Computed values

compound, system, functional, remark, result
Y₀.₉Al₀.₁O₁.₅ on top of Si, -, r²SCAN with hybrid band edges, a learned potential made the glass; this method failed its lab check, electron barrier height 1.835 eV; hole barrier height 2.892 eV
InAlAs₂(001) contacted by Mo₈P₅, -, r²SCAN with HSE06 band edges, this method failed its lab check, electron injection barrier 0.55 eV; hole injection barrier 0.81 eV
tetragonal PdS(101) contacted by B2 HoMg(110), -, r²SCAN+rVV10 with HSE06 band edges, this method failed a lab check: a barrier's change between two metals on one substrate; 4f levels left out, electron injection barrier -0.21 eV; hole injection barrier 1.09 eV
ZnO(0001) contacted by PdZn, -, r²SCAN with HSE06 band edges, this method failed its lab check, electron injection barrier 0.50 eV; hole injection barrier 2.00 eV
monoclinic Y₂SiO₅(111̄) contacted by fcc Pt(111), -, r²SCAN+rVV10 with HSE06 band edges, this method failed a lab check: a barrier's change between two metals on one substrate, electron injection barrier 3.73 eV; hole injection barrier 2.83 eV
ZrOs2 on H-terminated diamond(001), -, r²SCAN with HSE06 band edges, this method failed its lab check, electron injection barrier 3.64 eV; hole injection barrier 1.66 eV
1L TiS₃/Sc(101̄0), -, r²SCAN+rVV10 with HSE06 band edges, "the sheet didn't stay whole; this method failed a lab check: a barrier's change between two contacts, against spectra", electron injection barrier 0.061 eV; hole injection barrier 1.054 eV
Ge_Si at the Er₃Si₅(0001)/Si(111) interface, 1.3×10¹⁴ atoms/cm², DFT-HSE06, an idealized interface; the same calculation in r2SCAN failed its lab check, electron barrier height 0.17 eV; valence-band Schottky barrier 0.98 eV
InAlAs₂(001) contacted by VP₄, -, r²SCAN with HSE06 band edges, this method failed its lab check, electron injection barrier 0.62 eV; hole injection barrier 0.74 eV
monolayer MoSSe (S side down) on TaN(110), -, r²SCAN+rVV10 with HSE06 band edges, "this method failed a lab check: a barrier's change between two contacts, against spectra", electron injection barrier 0.649 eV; hole injection barrier 1.298 eV
Cd₂SeTe(001) contacted by PtSi, -, r²SCAN with HSE06 band edges, this method failed a lab check: a barrier's change between two contacts on one III–V crystal; this method failed a lab check: a barrier's change between two nitrides or other such compounds on Si or Ge, electron injection barrier 0.06 eV; hole injection barrier 1.04 eV
"Si(110) contacted by Er₃Si₅, with Ir segregation", -, r²SCAN with HSE06 band edges, this method failed its lab check; 4f levels left out, electron injection barrier 0.71 eV; hole injection barrier 0.41 eV